wurtzite gallium nitride, V_N–Mn_Ga complex, charge +2, spin 3/2, about Cs symmetry, nucleus: Ga with 3 N at 1.89 Å, 3.45 Å from the atom with the most spin by HSE (remark: may be spin-contaminated; the isotropic part lacks core polarization) => smallest-magnitude principal value of the ⁶⁹Ga hyperfine tensor 5.77 MHz, ⁶⁹Ga A-tensor eigenvalue of intermediate magnitude 6.29 MHz, principal value of A(⁶⁹Ga) with the greatest magnitude -15.9 MHz
β-gallium oxide (C2/m, no. 12), Zn_Ga–Fe_Ga complex, charge -1, spin 5/2, on the Ga site with 4 O at a mean 1.84 Å and the Ga site with 6 O at a mean 2.00 Å, about C1 symmetry, nucleus: Ga with 6 O at 1.89 to 2.09 Å, 3.02 Å from the atom with the most spin by HSE (remark: the isotropic part lacks core polarization) => smallest-magnitude principal value of the ⁶⁹Ga hyperfine tensor 6.44 MHz, ⁶⁹Ga A-tensor eigenvalue of intermediate magnitude 6.92 MHz, principal value of A(⁶⁹Ga) with the greatest magnitude 9.25 MHz